First-principles data

## ordered Ta0.25Nb0.75Co2 in R3m, [0001] axis strained uniaxially by +1.6%
SevenNet-l3i5 (machine-learned potential) results
E_strain: 2.144 meV atom⁻¹
uniaxial stress (+ tensile, − compressive): 3.356 GPa

## HfV2O6 in C2
PET-OMat-S (machine-learned potential) results
B0: 9 GPa